First-principles data

When the (C_{O} + Ge_{Al}) complex in α-Al2O3 (charge +1, spin 1, about C1 symmetry, nucleus: O with 4 Al at 1.86 to 2.00 Å, 2.65 Å from the atom with the most spin) is calculated with hybrid DFT (HSE06), the smallest-magnitude principal value of the ¹⁷O hyperfine tensor is -4.65 MHz, the ¹⁷O principal hyperfine coupling constant (middle by magnitude) is -4.84 MHz, the principal component of A(¹⁷O) with the largest absolute value is -18.8 MHz and the core-polarization contribution to the ¹⁷O isotropic hyperfine coupling constant is 3.62 MHz.
When the point defect Mn_{Ga} in monoclinic Ga2O3 (charge -1, spin 5/2, on the Ga site with 6 O at a mean 2.00 Å, about Cs symmetry, nucleus: O with 2 Ga at 1.80 to 1.89 Å and 1 Mn at 2.09 Å, 2.09 Å from the atom with the most spin, mean of 2 alike) is calculated with hybrid DFT (HSE06), the smallest-magnitude principal value of the ¹⁷O hyperfine tensor is -6.95 MHz, the ¹⁷O principal hyperfine coupling constant (middle by magnitude) is -7.72 MHz, the principal component of A(¹⁷O) with the largest absolute value is -10.6 MHz and the core-polarization contribution to the ¹⁷O isotropic hyperfine coupling constant is 0.89 MHz.
We ran hybrid DFT (HSE06) on B on Si's site next to interstitial K in α-quartz SiO2 (space group P3221) (charge +1, spin 1/2, about C1 symmetry, nucleus: O with 2 Si at 1.59 to 1.62 Å, 2.6 Å from the atom with the most spin) and found that its smallest-magnitude principal value of the ¹⁷O hyperfine tensor is 1.12 MHz, its ¹⁷O principal hyperfine coupling constant (middle by magnitude) is 1.54 MHz, its principal component of A(¹⁷O) with the largest absolute value is -9.34 MHz and its core-polarization contribution to the ¹⁷O isotropic hyperfine coupling constant is 2.60 MHz.
When S on O's site in wurtzite ZnO (space group P63mc) (charge +1, spin 1/2, about C1 symmetry, nucleus: O with 4 Zn at 1.94 to 2.00 Å, 3.27 Å from the atom with the most spin, mean of 2 alike) is calculated with hybrid DFT (HSE06) (remark: this charge is never the stable one; not fully relaxed; probably depends on the cell's size; sensitive to the k-mesh), the smallest-magnitude principal value of the ¹⁷O hyperfine tensor is 5.71 MHz, the ¹⁷O principal hyperfine coupling constant (middle by magnitude) is 5.77 MHz, the principal component of A(¹⁷O) with the largest absolute value is -36.7 MHz and the core-polarization contribution to the ¹⁷O isotropic hyperfine coupling constant is 12.5 MHz.
We ran hybrid DFT (HSE06) on Hf on Y's site next to N on O's site in cubic Y2O3 (space group Ia-3) (charge -1, spin 1/2, on the Y site with 6 O at a mean 2.28 Å, about C1 symmetry, nucleus: O with 4 Y at 2.21 to 2.28 Å, 4.15 Å from the atom with the most spin) and found that its smallest-magnitude principal value of the ¹⁷O hyperfine tensor is -11.5 MHz, its ¹⁷O principal hyperfine coupling constant (middle by magnitude) is -11.9 MHz, its principal component of A(¹⁷O) with the largest absolute value is -21.6 MHz and its core-polarization contribution to the ¹⁷O isotropic hyperfine coupling constant is 2.04 MHz.
When the (O_{N} + Si_{Al}) complex in 2H-AlN (charge -1, spin 1/2, about Cs symmetry, nucleus: O with 3 Al at 1.75 to 1.82 Å, part of the defect, 2.73 Å from the atom with the most spin) is calculated with hybrid DFT (HSE06), the smallest-magnitude principal value of the ¹⁷O hyperfine tensor is -1.06 MHz, the ¹⁷O principal hyperfine coupling constant (middle by magnitude) is 9.59 MHz, the principal component of A(¹⁷O) with the largest absolute value is 11.6 MHz and the core-polarization contribution to the ¹⁷O isotropic hyperfine coupling constant is 2.26 MHz.
We ran hybrid DFT (HSE06) on the (Al_{Ge} + N_{O}) complex in rutile GeO2 (space group P42/mnm) (charge +1, spin 1/2, about C1 symmetry, nucleus: O with 3 Ge at 1.88 to 1.92 Å, 2.98 Å from the atom with the most spin) (remark: this charge is never the stable one) and found that its smallest-magnitude principal value of the ¹⁷O hyperfine tensor is -0.32 MHz, its ¹⁷O principal hyperfine coupling constant (middle by magnitude) is -0.54 MHz, its principal component of A(¹⁷O) with the largest absolute value is -5.56 MHz and its core-polarization contribution to the ¹⁷O isotropic hyperfine coupling constant is 1.12 MHz.
We ran hybrid DFT (HSE06) on the (La_{Hf} + Zr_{Hf}) complex in m-HfO2 (charge +2, spin 3/2, about C1 symmetry, nucleus: O with 1 Zr at 2.05 Å, 1 Hf at 2.22 Å, 1 O at 2.31 Å and 1 La at 2.36 Å, 5.96 Å from the atom with the most spin) and found that its smallest-magnitude principal value of the ¹⁷O hyperfine tensor is 5.92 MHz, its ¹⁷O principal hyperfine coupling constant (middle by magnitude) is 6.08 MHz, its principal component of A(¹⁷O) with the largest absolute value is -75.2 MHz and its core-polarization contribution to the ¹⁷O isotropic hyperfine coupling constant is 23.2 MHz.